Simulation summary

Task: estimate the r²SCAN+rVV10 result for Pca2₁ Hf₀.₅Zr₀.₅O₂ with Sc on 12.5% and W on 6.25% of the cation sites (stress-free, Hf₁₃Zr₁₃Sc₄W₂O₆₄ SQS supercell, one configuration).
Answer: mean Born dynamical charge of Sc 4.07 e, mean Born dynamical charge of Hf 5.28 e, mean Born dynamical charge of Zr 5.34 e, mean Born dynamical charge of W 6.66 e and mean Born dynamical charge of O -2.62 e

Task: estimate the r²SCAN+rVV10 result for monoclinic (P21/c) HfO2 with Sc on 6.25% of the cation sites and Mo on 3.12% of the cation sites (stress-free, one quasi-random Hf29Sc2MoO64 cell).
Answer: mean Born dynamical charge of Sc 3.96 e, mean Born dynamical charge of Hf 5.17 e, mean Born dynamical charge of Mo 6.24 e and mean Born dynamical charge of O -2.56 e

Task: estimate the r²SCAN+rVV10 result for tetragonal (P42/nmc) HfO₂ co-doped with 12.5 at.% Sc and 6.25 at.% W (cation basis) (stress-free, Hf₂₆Sc₄W₂O₆₄ SQS supercell, one configuration) (remark: the tetragonal cell is distorted, and is tetragonal only on average; the atoms moved further after the cell was relaxed, which leaves some stress).
Answer: mean Born dynamical charge of Sc 4.02 e, mean Born dynamical charge of Hf 5.29 e, mean Born dynamical charge of W 6.63 e and mean Born dynamical charge of O -2.61 e